pseudobrookite Ga₂TiO₅, ion: Cu, by: interstitial, directions: 1 | a search for hops corrected in HSE06 (with a learned potential, which alone relaxed some or all structures) (remark: here with no correction for the supercell's size) | HSE06-calculated migration energy E_m of Cu_i along the easiest route 1.063 eV
dicalcium magnesium disilicate (Ca₂MgSi₂O₇) (No. 113) | HSE06 (on a learned potential's structures, which DFT didn't relax again where its forces were small, with any size correction from that potential's own relaxations, and in HSE06's lattice) (remark: here with no correction for the supercell's size) | HSE06-calculated migration energy E_m of Cu_i along the easiest route 0.985 eV
La1 O6 Y3 (No. 206) | HSE06 (on a learned potential's structures, which DFT didn't relax again where its forces were small, with any size correction from that potential's own relaxations, and in HSE06's lattice) | HSE06-calculated migration energy E_m of Cu_i along the easiest route 1.118 eV
Ag4Bi2O5 (Pnna) | HSE06 (on a learned potential's structures, which DFT didn't relax again where its forces were small, with any size correction from that potential's own relaxations, and in HSE06's lattice) | HSE06-calculated migration energy E_m of Cu_i along the easiest route 0.871 eV
Ba3 In2 O6 (No. 139) | a search for hops corrected in HSE06 (with a learned potential, which alone relaxed some or all structures) (remark: here with no correction for the supercell's size) | HSE06-calculated migration energy E_m of Cu_i along the easiest route 0.241 eV
MnBO3 (C2/c) | HSE06 (on a learned potential's structures, which DFT didn't relax again where its forces were small, with any size correction from that potential's own relaxations, and in HSE06's lattice) | HSE06-calculated migration energy E_m of Cu_i along the easiest route 0.307 eV
MgZrO3 (R-3), ion: Cu, by: interstitial, directions: 1 | HSE06 (on a learned potential's structures, which DFT didn't relax again where its forces were small, with any size correction from that potential's own relaxations, and in HSE06's lattice) | HSE06-calculated migration energy E_m of Cu_i along the easiest route 1.363 eV
Ca4 O19 Ta6 (No. 197) | HSE06 (on a learned potential's structures, which DFT didn't relax again where its forces were small, with any size correction from that potential's own relaxations, and in HSE06's lattice) (remark: here with no correction for the supercell's size) | HSE06-calculated migration energy E_m of Cu_i along the easiest route 1.119 eV
calcite-type InBO3 (R-3c) | HSE06 (on a learned potential's structures, which DFT didn't relax again where its forces were small, with any size correction from that potential's own relaxations, and in HSE06's lattice) | HSE06-calculated migration energy E_m of Cu_i along the easiest route 0.293 eV
Ba2In2O5 (Ima2), ion: Cu, by: interstitial, directions: 1 | a search for hops corrected in HSE06 (with a learned potential, which alone relaxed some or all structures) (remark: here with no correction for the supercell's size) | HSE06-calculated migration energy E_m of Cu_i along the easiest route 0.768 eV
lead metaniobate (PbNb₂O₆) (No. 15), ion: Cu, by: interstitial, directions: 1 | HSE06 (on a learned potential's structures, which DFT didn't relax again where its forces were small, with any size correction from that potential's own relaxations, and in HSE06's lattice) | HSE06-calculated migration energy E_m of Cu_i along the easiest route 0.724 eV
γ-sodium ferrite | HSE06 (on a learned potential's structures, which DFT didn't relax again where its forces were small, with any size correction from that potential's own relaxations, and in HSE06's lattice) | HSE06-calculated migration energy E_m of Cu_i along the easiest route 0.148 eV
ordered MgGe₀.₅Si₀.₅N₂ (No. 31) | HSE06 (on a learned potential's structures, which DFT didn't relax again where its forces were small, with any size correction from that potential's own relaxations, and in HSE06's lattice) | HSE06-calculated migration energy E_m of Cu_i along the easiest route 0.2 eV
cadmium pyrovanadate (Cd₂V₂O₇) (No. 12) | a search for hops corrected in HSE06 (with a learned potential, which alone relaxed some or all structures) | HSE06-calculated migration energy E_m of Cu_i along the easiest route 0.299 eV
Gd3 O6 Y1 (No. 206), ion: Cu, by: interstitial, directions: 1 | HSE06 (on a learned potential's structures, which DFT didn't relax again where its forces were small, with any size correction from that potential's own relaxations, and in HSE06's lattice) (remark: here with no correction for the supercell's size) | HSE06-calculated migration energy E_m of Cu_i along the easiest route 0.982 eV
Ba3 O6 Sc2 (No. 139) | HSE06 (on a learned potential's structures, which DFT didn't relax again where its forces were small, with any size correction from that potential's own relaxations, and in HSE06's lattice) (remark: here with no correction for the supercell's size) | HSE06-calculated migration energy E_m of Cu_i along the easiest route 0.166 eV